Calculated properties

triclinic Rb4La4Ta7ReO28 in P1 by r2SCANh => density 6.93 g/cc
monoclinic InSi18As6 in C2/m by DFT (r2SCAN) => ΔHf 0.00 eV atom⁻¹